First-principles data

Compound & Case & Method & Remark & Result \\
\hline
Pbcn Hf0.5Zr0.5O2 (100) slab in vacuum (6 cation layers) & alternating Hf/Zr planes, NH replacing O at a coverage of 1 per 30 Å² per side, indexed to a 4.9 × 5.7 × 5.2 Å cell & r²SCAN+rVV10 & not checked against measurements; the bare film is only metastable; it may have no barrier to the lower form; only metastable & reaction energy relative to the bare film per O replaced by NH, with NH3 consumed and H2O released (negative if favorable) 1.119 eV \\
free-standing (101) slab of polar orthorhombic (Pca21) ZrO2 with 8 cation layers & polar axis [001], (1×2) surface cell of 74 Å² with 1 × (F⁻ adsorbed on the P+ surface, F substituted for O on the P− surface) & one-shot HSE06 on r²SCAN+rVV10 orbitals and geometries & not checked against measurements; includes the effect of the field from its faces' net charge; the bare film is only metastable & reaction energy per pair of surface charges added to the bare film, consuming HF and releasing H2O (negative = favorable) -4.973 eV \\
free-standing (100) slab of polar orthorhombic (Pca21) HfO2 with 6 cation layers & bulk P along [001], H2O surface density of 2 per 25 Å² on each of the two faces & r²SCAN on r²SCAN+rVV10 geometries & the same calculation in r2SCAN+rVV10 missed its lab check; the bare film is only metastable & adsorption energy per H2O relative to the bare film (negative if favorable) -1.421 eV \\